AM05 run on Os2Th [Fd-3m] finished: density of states within about 0.2 eV of the Fermi level = 0.849 states/eV per atom
DFT-LDA run on AgAuCu2Sn2 [I4mm] finished: density of states within about 0.2 eV of the Fermi level = 0.314 states/eV per atom